Simulation summary

| formula | space group | method | result |
|---|---|---|---|
| C₁₅H₁₇BrN₂O₄ | P2₁, no. 4 | r2SCAN+SOC | valence spin splitting 5 meV; conduction spin splitting 0.00 meV |
| C₃₀H₃₀ClNO₆S | P1, no. 1 | r2SCAN+SOC | valence spin splitting 0.00 meV; conduction spin splitting 0.00 meV |
| NaTa(AsO₄)₂ | C2/m, no. 12 | r2SCAN+SOC | valence spin splitting 0.00 meV; valence spin splitting coefficient α 0.00 eV Å; conduction spin splitting 0.00 meV; conduction spin splitting coefficient α 0.00 eV Å |
| BaTeS2O8 | C2/m | r2SCAN+SOC | valence spin splitting 0.00 meV; valence spin splitting coefficient α 0.00 eV Å; conduction spin splitting 0.00 meV; conduction spin splitting coefficient α 0.00 eV Å |
| CsScBr₄ | C2/c, no. 15 | r2SCAN+SOC | valence spin splitting 0.00 meV; valence spin splitting coefficient α 0.00 eV Å; conduction spin splitting 0.00 meV; conduction spin splitting coefficient α 0.00 eV Å |
| Cs4ThO4 | C2/m | r2SCAN+SOC | valence spin splitting 0.00 meV; valence spin splitting coefficient α 0.00 eV Å; conduction spin splitting 0.00 meV; conduction spin splitting coefficient α 0.00 eV Å |
| C12H6O4S4 | P21/c | r2SCAN+SOC | valence spin splitting 0.00 meV; valence spin splitting coefficient α 0.00 eV Å; conduction spin splitting 0.00 meV; conduction spin splitting coefficient α 0.00 eV Å |
| C₅H₁₂GaN | P2₁/c, no. 14 | r2SCAN+SOC | valence spin splitting 0.00 meV; valence spin splitting coefficient α 0.00 eV Å; conduction spin splitting 0.00 meV; conduction spin splitting coefficient α 0.00 eV Å |
| Tl2ThTeO6 | Fm-3m | r2SCAN+SOC | valence spin splitting 0.00 meV; valence spin splitting coefficient α 0.00 eV Å; conduction spin splitting 0.00 meV; conduction spin splitting coefficient α 0.00 eV Å |
| Rb₂LiInAs₂ | Ibam, no. 72 | r2SCAN+SOC | valence spin splitting 0.00 meV; valence spin splitting coefficient α 0.00 eV Å; conduction spin splitting 0.00 meV; conduction spin splitting coefficient α 0.00 eV Å |
| AcH(CN₂) | P2₁/m, no. 11 | r2SCAN+SOC | valence spin splitting 0.00 meV; valence spin splitting coefficient α 0.00 eV Å; conduction spin splitting 0.00 meV; conduction spin splitting coefficient α 0.00 eV Å |
| NASICON NaSn₂(PO₄)₃ | R3̄c, no. 167 | r2SCAN+SOC | valence spin splitting 0.00 meV; valence spin splitting coefficient α 0.00 eV Å; conduction spin splitting 0.00 meV; conduction spin splitting coefficient α 0.00 eV Å |
| CaAl₂Sb₂O₇ | R32, no. 155 | r2SCAN+SOC | valence spin splitting 0.00 meV; conduction spin splitting 6 meV |
| AgIn(SeO4)2 | C2/m | r2SCAN+SOC | valence spin splitting 0.00 meV; valence spin splitting coefficient α 0.00 eV Å; conduction spin splitting 0.00 meV; conduction spin splitting coefficient α 0.00 eV Å |
| TlHgScBr₆ | P312, no. 149 | r2SCAN+SOC | valence spin splitting 79 meV; conduction spin splitting 7 meV; conduction spin splitting coefficient α 0.09 eV Å |
| Y₂HfO₅ | C2/c, no. 15 | r2SCAN+SOC | valence spin splitting 0.00 meV; valence spin splitting coefficient α 0.00 eV Å; conduction spin splitting 0.00 meV; conduction spin splitting coefficient α 0.00 eV Å |
| KBeP | C2/m, no. 12 | r2SCAN+SOC | valence spin splitting 0.00 meV; valence spin splitting coefficient α 0.00 eV Å; conduction spin splitting 0.00 meV; conduction spin splitting coefficient α 0.00 eV Å |
| Na₃HPo | Pm3̄m, no. 221 | r2SCAN+SOC | valence spin splitting 0.00 meV; valence spin splitting coefficient α 0.00 eV Å; conduction spin splitting 0.00 meV; conduction spin splitting coefficient α 0.00 eV Å |
| Mg2(BO3)F | Pnma | r2SCAN+SOC | valence spin splitting 0.00 meV; valence spin splitting coefficient α 0.00 eV Å; conduction spin splitting 0.00 meV; conduction spin splitting coefficient α 0.00 eV Å |
| Y3Ag4ScS8 | R-3m | r2SCAN+SOC | valence spin splitting 0.00 meV; valence spin splitting coefficient α 0.00 eV Å; conduction spin splitting 0.00 meV; conduction spin splitting coefficient α 0.00 eV Å |
| C₂₃H₃₄O₃ | P1, no. 1 | r2SCAN+SOC | valence spin splitting 0.00 meV; conduction spin splitting 0.00 meV |
| strontium hexafluorozirconate (SrZrF₆) | R3̄m, no. 166 | r2SCAN+SOC | valence spin splitting 0.00 meV; valence spin splitting coefficient α 0.00 eV Å; conduction spin splitting 0.00 meV; conduction spin splitting coefficient α 0.00 eV Å |
| ZnGe₂F₆ | C2/c, no. 15 | r2SCAN+SOC | valence spin splitting 0.00 meV; valence spin splitting coefficient α 0.00 eV Å; conduction spin splitting 0.00 meV; conduction spin splitting coefficient α 0.00 eV Å |
| C₅H₆AgNO₃ | P2₁/c, no. 14 | r2SCAN+SOC | valence spin splitting 0.00 meV; valence spin splitting coefficient α 0.00 eV Å; conduction spin splitting 0.00 meV; conduction spin splitting coefficient α 0.00 eV Å |
| Ra₂PtThO₆ | Fm3̄m, no. 225 | r2SCAN+SOC | valence spin splitting 0.00 meV; valence spin splitting coefficient α 0.00 eV Å; conduction spin splitting 0.00 meV; conduction spin splitting coefficient α 0.00 eV Å |
| KTl₂AsCl₆ | R3̄, no. 148 | r2SCAN+SOC | valence spin splitting 0.00 meV; valence spin splitting coefficient α 0.00 eV Å; conduction spin splitting 0.00 meV; conduction spin splitting coefficient α 0.00 eV Å |
| C16H14ClNO | P21 | r2SCAN+SOC | valence spin splitting 0.00 meV; conduction spin splitting 0.00 meV |
| Bi₂InO₄Cl | P4/mmm, no. 123 | r2SCAN+SOC | valence spin splitting 0.00 meV; valence spin splitting coefficient α 0.00 eV Å; conduction spin splitting 0.00 meV; conduction spin splitting coefficient α 0.00 eV Å |
| Rb₂Li₃GaS₄ | Ibam, no. 72 | r2SCAN+SOC | valence spin splitting 0.00 meV; valence spin splitting coefficient α 0.00 eV Å; conduction spin splitting 0.00 meV; conduction spin splitting coefficient α 0.00 eV Å |
| Ag₂ZnAlF₇ | Imma, no. 74 | r2SCAN+SOC | valence spin splitting 0.00 meV; valence spin splitting coefficient α 0.00 eV Å; conduction spin splitting 0.00 meV; conduction spin splitting coefficient α 0.00 eV Å |
| Th₃AsN₃ | R3̄, no. 148 | r2SCAN+SOC | valence spin splitting 0.00 meV; valence spin splitting coefficient α 0.00 eV Å; conduction spin splitting 0.00 meV; conduction spin splitting coefficient α 0.00 eV Å |
| Na₄RaSb₂ | R3̄m, no. 166 | r2SCAN+SOC | valence spin splitting 0.00 meV; valence spin splitting coefficient α 0.00 eV Å; conduction spin splitting 0.00 meV; conduction spin splitting coefficient α 0.00 eV Å |